Calculated properties

- interstitial hydrogen in amorphous indium tungsten oxide (In:W = 14:1), Fermi level at the conduction band minimum, against ½H2: HSE (remark: a learned potential made the glass; not checked against measurements; single trapped electrons weren't searched, and may be lower in hybrids; some of its traps are shallow in r2SCAN, and may ionise in a larger cell) standard deviation of the site-dependent formation energy for the charge state q = -1 0.39 eV
- H_O (one H on an O site) in amorphous Ga-Sn-Zn oxide with Ga:Sn:Zn = 1:2:4, Fermi level at the conduction band minimum, against ½O2 and ½H2: r²SCAN (remark: a learned potential made the glass; not checked against measurements) standard deviation of the site-dependent formation energy for the charge state q = +1 0.36 eV
- interstitial hydrogen in amorphous indium tantalum oxide (In:Ta = 5:1), Fermi level at the conduction band minimum, against ½H2: HISS (remark: a learned potential made the glass; not checked against measurements; single trapped electrons weren't searched, and may be lower in hybrids; some of its traps are shallow in r2SCAN, and may ionise in a larger cell) standard deviation of the site-dependent formation energy for the charge state q = -1 0.52 eV
- interstitial hydrogen in amorphous indium zinc oxide (In:Zn = 1:5), Fermi level at the conduction band minimum, against ½H2: HSE (remark: a learned potential made the glass; not checked against measurements; some of its traps are shallow in r2SCAN, and may ionise in a larger cell) standard deviation of the site-dependent formation energy for the charge state q = -1 0.35 eV
- interstitial Cl in amorphous Ga-Zn oxide (Ga:Zn = 2:1), Fermi level at the conduction band minimum, against ½Cl2: r²SCAN (remark: a learned potential made the glass; not checked against measurements) standard deviation of the site-dependent formation energy for the charge state q = -1 0.48 eV
- interstitial hydrogen in amorphous indium lanthanum oxide (In:La = 5:1), Fermi level at the conduction band minimum, against ½H2: HSE (remark: a learned potential made the glass; not checked against measurements; some of its traps are shallow in r2SCAN, and may ionise in a larger cell) standard deviation of the site-dependent formation energy for the charge state q = -1 0.40 eV
- an O vacancy holding one H in amorphous In-Mg oxide (In:Mg = 5:1), Fermi level at the conduction band minimum, against ½O2 and ½H2: HSE06 (relaxed in HSE06) (remark: a learned potential made the glass; not checked against measurements; only 6 of 12 sites gave a value; some of its traps are shallow in r2SCAN, and may ionise in a larger cell) standard deviation of the site-dependent formation energy for the charge state q = -1 0.82 eV
- O vacancy in amorphous In–Ge–O with a cation ratio In:Ge of 5:1, Fermi level at the conduction band minimum, against ½O2: HSE (remark: a learned potential made the glass; not checked against measurements; some of its traps are shallow in r2SCAN, and may ionise in a larger cell; at some sites another trap is over 1 eV lower) standard deviation of the site-dependent formation energy for the charge state q = 0 0.39 eV
- oxygen vacancy in amorphous In–Ga–Sn–O (In:Ga:Sn = 4:1:1), Fermi level at the conduction band minimum, against ½O2: r²SCAN (remark: a learned potential made the glass; not checked against measurements; some of its traps are shallow in r2SCAN, and may ionise in a larger cell) standard deviation of the site-dependent formation energy for the charge state q = 0 0.48 eV
- interstitial H in amorphous In2O3 (in cells of 150 atoms), Fermi level at the conduction band minimum, against ½H2: HSE (remark: a learned potential made the glass; not checked against measurements; some of its traps are shallow in r2SCAN, and may ionise in a larger cell) standard deviation of the site-dependent formation energy for the charge state q = -1 0.75 eV
- substitutional Cl at the O site in a-InGaZnO with In:Ga:Zn = 1:1:4, Fermi level at the conduction band minimum, against ½Cl2 and ½O2: HSE (remark: a learned potential made the glass; not checked against measurements) standard deviation of the site-dependent formation energy for the charge state q = +1 0.75 eV
- Cl interstitial in amorphous In-Ga-Zn-O (In:Ga:Zn = 5:1:6), Fermi level at the conduction band minimum, against ½Cl2: r²SCAN (remark: a learned potential made the glass; not checked against measurements) standard deviation of the site-dependent formation energy for the charge state q = -1 0.34 eV
- an O vacancy in amorphous In-Zn oxide (In:Zn = 2:1), Fermi level at the conduction band minimum, against ½O2: HISS (remark: a learned potential made the glass; not checked against measurements) standard deviation of the site-dependent formation energy for the charge state q = +2 0.48 eV
- substitutional Cl on the O site in amorphous In-Ga-O (In:Ga = 3:1), Fermi level at the conduction band minimum, against ½Cl2 and ½O2: HSE06 (relaxed in HSE06) (remark: a learned potential made the glass; not checked against measurements; some sites trap no further electrons) standard deviation of the site-dependent formation energy for the charge state q = +1 0.30 eV
- O vacancy in amorphous Sn–Zn–O with a cation ratio Sn:Zn of 1:2, Fermi level at the conduction band minimum, against ½O2: DD-PBE0 (remark: a learned potential made the glass; not checked against measurements) standard deviation of the site-dependent formation energy for the charge state q = +2 0.86 eV
- interstitial fluorine in amorphous gallium zinc oxide (Ga:Zn = 1:2), Fermi level at the conduction band minimum, against ½F2: HSE (remark: a learned potential made the glass; not checked against measurements) standard deviation of the site-dependent formation energy for the charge state q = -1 0.28 eV
- interstitial hydrogen in amorphous indium zinc oxide (In:Zn = 1:3), Fermi level at the conduction band minimum, against ½H2: HISS (remark: a learned potential made the glass; not checked against measurements) standard deviation of the site-dependent formation energy for the charge state q = +1 0.24 eV
- substitutional Cl at the O site in a-InGaZnO with In:Ga:Zn = 2:3:1, Fermi level at the conduction band minimum, against ½Cl2 and ½O2: HSE (remark: a learned potential made the glass; not checked against measurements) standard deviation of the site-dependent formation energy for the charge state q = +1 0.35 eV
- an O vacancy in amorphous In-Mg-Zn oxide (In:Mg:Zn = 3:1:2), Fermi level at the conduction band minimum, against ½O2: DD-PBE0 (remark: a learned potential made the glass; not checked against measurements) standard deviation of the site-dependent formation energy for the charge state q = +2 0.75 eV
- interstitial chlorine in amorphous gallium zinc oxide (Ga:Zn = 1:1), Fermi level at the conduction band minimum, against ½Cl2: HSE06 (relaxed in HSE06) (remark: a learned potential made the glass; not checked against measurements) standard deviation of the site-dependent formation energy for the charge state q = -1 0.51 eV
- substitutional H on an O site in amorphous indium tin oxide (In/Sn = 9/1), Fermi level at the conduction band minimum, against ½O2 and ½H2: HISS (remark: a learned potential made the glass; not checked against measurements; some of its traps are shallow in r2SCAN, and may ionise in a larger cell) standard deviation of the site-dependent formation energy for the charge state q = +1 0.49 eV